r²SCAN gives Zr₃NbN₄ (R3̄m) a spectral reflectance R(λ) at 450 nm of 76 %, a spectral reflectance R(λ) at 550 nm of 84 %, a spectral reflectance R(λ) at 633 nm of 91 % and a spectral reflectance R(λ) at 650 nm of 92 %.